Simulation summary

Q: What does r2SCAN-D4//ωB97X-D3(BJ) give for the gas-phase dissociative ionization e⁻ + C2HF → C2H⁺ + F + 2 e⁻ (parent molecule: fluoroacetylene)?
A: The thermochemical threshold energy at 0 K is 16.88 eV.

Q: What does r2SCAN-D4//ωB97X-D3(BJ) give for the gas-phase dissociative electron attachment e⁻ + MoCl4(NEt2) → MoCl3(NEt2) + Cl⁻ (remark: not checked against measurements)?
A: The thermochemical threshold energy at 0 K is -0.99 eV.

Task: estimate the PBE0-D3(BJ)//ωB97X-D3(BJ) result for the electron-induced dipolar dissociation of gaseous FCO into F⁻ and CO⁺ (remark: not checked against measurements).
Answer: thermochemical threshold energy at 0 K 12.56 eV

Q: What does CCSD(T)//ωB97X-D3(BJ) give for the gas-phase DEA reaction SnFBr2 + e⁻ → SnBr2⁻ + F (remark: not checked against measurements)?
A: The thermochemical threshold energy at 0 K is 1.25 eV.

Q: What does PBE0-D3(BJ)//ωB97X-D3(BJ) give for the gas-phase dissociative ionization e⁻ + Ir(acac)3 → Ir(acac)2 + acac⁺ (rearranged) + 2 e⁻ (acac: acetylacetonato) (remark: not checked against measurements)?
A: The thermochemical threshold energy at 0 K is 11.64 eV.

Task: estimate the PBE0-D3(BJ)//ωB97X-D3(BJ) result for the gas-phase dissociative electron attachment e⁻ + EtCHO → C2H5 + HCO⁻ (parent molecule: propanal) (remark: not checked against measurements).
Answer: thermochemical threshold energy at 0 K 3.25 eV

Q: What does PBE0-D3(BJ)//ωB97X-D3(BJ) give for dissociative electron ionisation of isolated Zr(SiH3)4 (products: Zr(SiH3)3, SiH3⁺, 2 e⁻) (remark: not checked against measurements)?
A: The thermochemical threshold energy at 0 K is 10.50 eV.

Q: What does r2SCAN-D4//ωB97X-D3(BJ) give for the gas-phase ion-pair formation e⁻ + TaHCl3 → TaCl3⁺ + H⁻ + e⁻ (remark: not checked against measurements)?
A: The thermochemical threshold energy at 0 K is 9.62 eV.

Q: What does ωB97M-V//ωB97X-D3(BJ) give for the gas-phase dissociative ionization e⁻ + SnCl2(PMe3) → SnCl2 + PMe3⁺ + 2 e⁻ (remark: not checked against measurements)?
A: The thermochemical threshold energy at 0 K is 8.87 eV.

Q: What does r2SCAN-D4//ωB97X-D3(BJ) give for the gas-phase dissociative electron attachment e⁻ + Mo(CNMe) → Mo + CNMe⁻ (as loosely held pieces) (CNMe: methyl isocyanide) (remark: not checked against measurements; a ground state's spin is unsure)?
A: The thermochemical threshold energy at 0 K is 0.99 eV.

Q: What does CCSD(T)//ωB97X-D3(BJ) give for the gas-phase ion-pair formation e⁻ + InMeF → InF⁻ + CH3⁺ + e⁻ (remark: not checked against measurements)?
A: The thermochemical threshold energy at 0 K is 10.04 eV.

Q: What does r2SCAN-D4//ωB97X-D3(BJ) give for the gas-phase dissociative electron attachment e⁻ + AcOnBu → CH3CH2CH2CH2OCO + CH3⁻ (parent molecule: butyl acetate) (remark: not checked against measurements)?
A: The thermochemical threshold energy at 0 K is 3.82 eV.